DFT results

| formula | case | theory | remark | E<sub>vac</sub> − E<sub>VBM</sub> [eV] |
|---|---|---|---|---|
| hafnium(IV) selenide | two-dimensional crystal, +1.6% uniaxial strain in its plane, at right angles to a shortest lattice vector | DFT-PBE | - | 5.76 |
| VOCl | sheet, +1% biaxial strain in its plane | r2SCAN+rVV10 | - | 5.83 |
| SnPt<sub>2</sub>S<sub>2</sub>Te<sub>3</sub>Se | two-dimensional crystal, +2.4% uniaxial strain along a shortest lattice vector, other dimensions held | vdW-DF-cx | doubtful | 5.44 |
| AgCrP2Se6 | sheet, +3.6% uniaxial strain in its plane, at right angles to a shortest lattice vector | WC | - | 5.43 |
| cadmium dibromide | two-dimensional crystal, on the lattice of HgBr2 | HSE06@PBE | - | 8.06 |
| SnGeO<sub>2</sub> | two-dimensional crystal, +2.4% uniaxial strain along a shortest lattice vector, other dimensions held | DFT-PBE | - | 5.40 |
| WSeTe | two-dimensional crystal | DFT-PBE | doubtful | 4.58 |
| Sb<sub>2</sub>SSeI<sub>2</sub> | two-dimensional crystal, -1.5% biaxial strain in its plane | r2SCAN+D3(BJ) | - | 6.28 |
| SnSSe | two-dimensional crystal | DFT-PBE | - | 6.18 |
| Mo3S4Te2 | sheet, +1.6% uniaxial strain along a shortest lattice vector, other dimensions held | PBE0@PBE | doubtful | 5.39 |
| stannic sulfide | two-dimensional crystal | DFT-PBE | - | 6.81 |
| Ga<sub>2</sub>TeSe | two-dimensional crystal, +1% biaxial strain in its plane | hybrid DFT (HSE06) | doubtful | 6.01 |
| WMoS<sub>2</sub>Te<sub>2</sub> | two-dimensional crystal, +2.4% biaxial strain in its plane | DFT (r2SCAN) | - | 5.31 |
| germanium(II) selenide | two-dimensional crystal, +1.5% biaxial strain in its plane | HSEsol | - | 4.79 |
| SnGe<sub>3</sub>Se<sub>4</sub> | two-dimensional crystal, -0.8% biaxial strain in its plane | rSCAN | doubtful: it relaxed to a cell whose proportions differ from the given one's by over 8% | 4.83 |
| Bi<sub>2</sub>SeTe<sub>2</sub> | two-dimensional crystal | AM05 | doubtful | 5.89 |
| SnS | sheet, +1.5% biaxial strain in its plane | DFT (r2SCAN) | doubtful: it relaxed to a cell whose proportions differ from the given one's by over 8% | 5.10 |
| ordered Mg0.5Cd0.5Cl2 | nanosheet, -0.75% biaxial strain in its plane | revPBE+D3(BJ) | - | 7.82 |
| Sn<sub>3</sub>ZnO<sub>4</sub> | two-dimensional crystal, +4.5% biaxial strain in its plane | HSE06@PBE | doubtful | 5.81 |
| diantimony tritelluride | two-dimensional crystal | hybrid DFT (HSE06) | - | 5.15 |
| molybdenum(IV) selenide | two-dimensional crystal, on the lattice of MoS2 | rSCAN | - | 5.43 |
| TiPt<sub>2</sub>S<sub>2</sub>Se<sub>4</sub> | two-dimensional crystal, -1% uniaxial strain along a shortest lattice vector | SCAN | doubtful | 5.74 |
| Mo<sub>2</sub>SSe<sub>3</sub> | two-dimensional crystal, +1% uniaxial strain in its plane, at right angles to a shortest lattice vector | DFT (r2SCAN) | doubtful | 5.49 |
| AlIn<sub>4</sub>GaTe<sub>3</sub>Se<sub>3</sub> | two-dimensional crystal, +0.75% biaxial strain in its plane | HSE06@PBE | doubtful | 5.81 |
| In<sub>3</sub>Ga<sub>5</sub>Se<sub>8</sub> | two-dimensional crystal, +2% biaxial strain in its plane | r2SCAN+D3(BJ) | - | 5.98 |
| SnSe2 | sheet | DFT-PBEsol | - | 5.98 |
| HfZrS4 | sheet, +1% uniaxial strain in its plane, at right angles to a shortest lattice vector | PBE+SOC | - | 6.40 |
| germanous oxide | two-dimensional crystal | hybrid DFT (HSE06) | - | 6.26 |
| HfSnS<sub>2</sub>Se<sub>2</sub> | two-dimensional crystal, +1.5% uniaxial strain in its plane, at right angles to a shortest lattice vector | hybrid DFT (HSE06) | doubtful | 6.29 |
| Ga<sub>2</sub>SeS | two-dimensional crystal, +2% uniaxial strain along a shortest lattice vector | revTPSS | doubtful | 5.97 |
| Al8Te2Se5S | sheet | LAK | - | 5.81 |
| zinc selenogallate | two-dimensional crystal, on the lattice of ZnGa2S4 | DFT-PBEsol | - | 4.25 |